InCdCsBr6 [P312]
functional: hybrid DFT (HSE06)
computed VBM–CBM gap: 4.0 eV